Calculated properties

Q: What does v2-sregTM give for CaPtSiGe2 in I4mm?
A: The near-Fermi-level density of states (DOS, window half-width ≈ 0.4 eV) is 0.311 states/eV per atom.